Crystal & Symmetry & Method & Cell parameter a [angstrom] & Unit-cell parameter c [angstrom] & Calculated density [g/cm^3] & Average nearest-neighbor distance [angstrom] & d$_{min}$(Ni–first shell) [angstrom] & Longest Ni–neighbour distance in the first coordination sphere [angstrom] \\
\hline
Mn-Ni-In compound Mn$_2$NiIn$_3$ & P4/mmm, #123 & DFT (PBEsol) & 3.000 & 10.67 & 8.869 & 2.744 & 2.676 & 3.000 \\